* O-covered Pt(111) at a coverage of 11.2 O atoms/nm², starting from the clean surface, reaction 1/2 O2(g) → O(surface), surface unit cell of 0.80 nm²: rev-vdW-DF2//r2SCAN+rVV10 (remark: r2SCAN+rVV10 missed its lab check; a rebuilt layer, which a real surface needn't reach; r2SCAN+rVV10's magnetism here may be an artefact) average ΔE of reaction over the coverage range from zero to the present coverage -0.93 eV, coverage-averaged reaction energy, 7.5 nm⁻² → this coverage -0.71 eV
* Zr5Pb3Te (space group P63/mcm, #193), at the r2SCAN equilibrium geometry: r2SCAN with spin–orbit coupling average carrier speed at the Fermi level 3.49 ×10⁵ m/s
* clean (010) face of orthorhombic NiSi (Pnma, shortest axis b), surface Ni atom (bonded to 4 Si, and to F of the adsorbate; 0.1 Å above the adsorbate-free surface's top heavy atom) beside intact adsorbed WF6, 0.89 nm⁻² coverage: r2SCAN ΔSCF on r2SCAN+rVV10 geometries (remark: its lab check passed, but had no case like this; the thin slab distorts; the surface is metastable, as it has a lower form; partly dissociated, with a bond stretched by over 18%; its calibration, in a metal, may not carry over; at best metastable, as a reacted form is lower) binding energy of the Ni 2p3/2 photoemission line (zero at the Fermi level, calibrated using one measured line) 852.73 eV
* NH/Al3Ta(110) adlayer system with Al termination, 1.4 nm² surface supercell: optB88-vdW//rev-vdW-DF2 (remark: not checked against measurements) E_f per adsorbate at 0.7 nm⁻² (average, referenced to NH3(g) and H2(g)) -1.03 eV, E_f per adsorbate at 2.2 nm⁻² (average, referenced to NH3(g) and H2(g)) -1.03 eV, E_f per adsorbate at 4.3 nm⁻² (average, referenced to NH3(g) and H2(g)) -0.91 eV